First-principles data

1. Mo6WNb2 (C2/m): SevenNet-l3i5 (machine-learned potential) (remark: without LO-TO splitting) highest-frequency Γ mode without LO–TO splitting 229 cm^-1